Compound & Space group & Method & Result \\
\hline
Ni2GaSi2 & P63/mmc & r2SCAN meta-GGA & crystallographic density Dx 6.02 g/cm³; cohesive energy Ec 4.65 eV atom⁻¹; N(EF) 0.347 per eV per atom \\
ZnB2S4 & I-4 & r²SCAN+rVV10, without spin-orbit coupling, over all directions & CBM effective mass 0.57 m_0 \\
AlMoO3 & R3m, No. 160 & r²SCAN+U & total magnetic moment per atom 0.0 μ_B/atom \\
Li2CaGe2Te4 & R-3m & r²SCAN+rVV10 & crystallographic density Dx 4.92 g/cm³; E_hull (compound itself excluded from the hull) 100 meV per atom; cohesive energy Ec 3.37 eV atom⁻¹ \\